DFT results

Zr3Fe5Co3Al (R3m)
functional: r2SCAN
heat of formation: -0.2 eV per atom

Ca2SnTe3 (P-3m1)
functional: HSE06 with spin-orbit coupling
calculated electronic band gap: 1.6 eV

Ag2SnF8 (C2/m)
functional: r2SCAN
atomic volume: 14 Å^3/atom

YBe2B13 (C2/m)
functional: r2SCAN+rVV10
magnetic moment per atom: 0.0 μB per atom

NaSc3Hf2N6 (P-3m1)
functional: r2SCAN
heat of formation: -1.9 eV per atom

ScHfSi2 (Amm2), (1 1 1)-oriented surface
functional: r2SCAN
E_surf: 1.5 J m⁻²

NaCaHO (P21/m)
functional: r2SCAN+rVV10
crystal density: 2.44 g/cm³
formation energy ΔEcp relative to the most competing phases: 16 meV per atom
cohesion energy: 3.91 eV per atom

Co2Pt (C2/m)
functional: r2SCAN
shear modulus of elasticity: 82 GPa
Young's modulus E: 220 GPa

CdTe3 (P-3m1), (01-16)-oriented surface
functional: r2SCAN+D4
remark: perhaps lowered by a distortion
E_surf: 0.0 J m⁻²

B3 BeSe
functional: diffusion Monte Carlo on cohesion (with LDA's fixed nodes, against r2SCAN+rVV10)
cohesive energy correction ΔE_coh from diffusion quantum Monte Carlo: -0.28 eV per atom

Sm(SeO4)(OH) (P-1)
functional: r2SCAN+rVV10
crystal density: 4.69 g/cm³
formation energy ΔEcp relative to the most competing phases: -39 meV per atom

Ti4CuO2 (Cmcm), (1 3 0)-oriented surface
functional: BEEF-vdW, on RPBE's structures
adsorption energy ΔE_H calculated with the BEEF-vdW functional: -1.09 eV

NaCa6O6(O2) (P4/nmm)
functional: r2SCAN+U
crystal density: 3.23 g/cm³
formation energy ΔEcp relative to the most competing phases: 26 meV per atom
DOS at EF: 0.07 per eV per atom

Pt2AlGe (Pmc21)
functional: r2SCAN
atomic volume: 16 Å^3/atom

SrMg2N2 (P-3m1)
functional: r2SCAN
crystal density: 3.81 g/cm³
formation energy ΔEcp relative to the most competing phases: -30 meV per atom
cohesion energy: 3.83 eV per atom

Ta4FeSi (P4/mcc), (310) surface
functional: r2SCAN
work function Φ: 4.2 eV

Ba3SnO (P63/mmc)
functional: HSE06
calculated electronic band gap: 0.5 eV

(NH4)6Tl3Mg8RuF27 (P1)
functional: HSE06
calculated electronic band gap: 4.2 eV

SrLa3Ta2V2O12 (P1)
functional: r2SCAN
shear modulus of elasticity: 74 GPa
Young's modulus E: 192 GPa

Mo3Pd2 (I4/mmm), (1 1 0)-oriented surface
functional: r2SCAN
E_surf: 2.1 J m⁻²

Rb2Mg2SbAs (P4mm), gap: HSE06, wavelength: 589, thickness: 500
functional: an independent-particle absorption spectrum (r2SCAN, shifted to HSE06's gap)
calculated optical absorption edge minus bandgap: 0.13 eV
n(589 nm): 3.04
birefringence at a wavelength of 589 nm: 0.015

ZrZnAsN (Pmmn)
functional: r2SCAN
calculated electronic band gap: 0.3 eV

Mg3Sc6Zr2Te14Se2 (R3m)
functional: r2SCAN
atomic volume: 31 Å^3/atom

ZrPt2Sn3 (P-4m2)
functional: r2SCAN+rVV10
magnetic moment per atom: 0.0 μB per atom

TiW4C5 (R-3m)
functional: r2SCAN
B0: 374 GPa

Ni4Pt2In2N (P4/mmm)
functional: r2SCAN
B0: 189 GPa

BN (P63/mmc), C-for-N substitution
functional: the study of a defect (r2SCAN+rVV10, against HSE06's band edges, with one trapped carrier's self-interaction removed)
E_f(defect) at EF = (EV + EC)/2 for the most favorable chemical potentials: 1.52 eV

Ca2YAu2O4Cl (P-3m1), (0001)-oriented surface
functional: r2SCAN
E_surf: 0.6 J m⁻²

PtTh2N2 (P-3m1)
functional: r2SCAN+D4
magnetic moment per atom: 0.0 μB per atom

Na2Mg4GaAlTe8 (P1)
functional: derived from HSE06, and from the study of doping limits (r2SCAN+rVV10, against HSE06's band edges)
energy span from the hole-doping limit to the electron-doping limit: 0.48 eV

Ta2N (P-31m), (10-10)-oriented surface
functional: r2SCAN
work function Φ: 3.4 eV

Ca2PbF6 (P-3m1)
functional: r2SCAN+rVV10
B0: 87 GPa